Simulation summary

1. pseudomorphic Cu on Ti(0001): r²SCAN+rVV10 (remark: this method missed its lab check on wetting; the slab's magnetism may be an artefact) wetting energy per atom for monolayer 1 (relative to unstrained bulk metal, negative if wetting is favorable) -0.05 eV, layer 2 addition energy per atom, relative to the equilibrium bulk metal 0.42 eV, layer 3 addition energy per atom, relative to the equilibrium bulk metal 0.33 eV, change in surface energy on adding the first monolayer, relative to the bulk metal -0.10 J m⁻², binding energy per atom of the first monolayer relative to free atoms (positive = bound) 4.18 eV, overlayer-to-subsurface energy difference per atom, E_sub − E_surf, for the first ML capped by one substrate layer 0.56 eV
2. wurtzite aluminum nitride in P6_3mc, Ru_i: r2SCAN (remark: the spin is unsure; a lower state may be missing) local magnetic moment on the Ru atom in charge state +3, within its PAW sphere 0.63 Bohr magnetons, local magnetic moment on the Ru atom in charge state +1, within its PAW sphere 0.74 Bohr magnetons, local magnetic moment on the Ru atom in charge state 0, within its PAW sphere 1.51 Bohr magnetons, local magnetic moment on the Ru atom in charge state -1, within its PAW sphere 0.72 Bohr magnetons
3. bcc tungsten (110) surface beneath a thin SiOCH film quenched from the melt, layer with 51 atoms nm⁻², mean of 2 structures, cell cross-section 114 Å²: r2SCAN (remark: a learned potential made the layer) mean W-C bond length at the interface with the substrate, added-atom bonds only 2.28 Å, mean W-H bond length at the interface with the substrate, added-atom bonds only 1.96 Å, mean W-O bond length at the interface with the substrate, added-atom bonds only 2.07 Å, mean W-Si bond length at the interface with the substrate, added-atom bonds only 2.75 Å
4. the gas-phase dissociative electron attachment e⁻ + PdCp(OH) → PdCp⁻ (rearranged) + OH: r²SCAN-D4//ωB97X-D3(BJ) (remark: not checked against measurements; a ground state's spin is unsure) 0 K thermochemical threshold energy 1.70 eV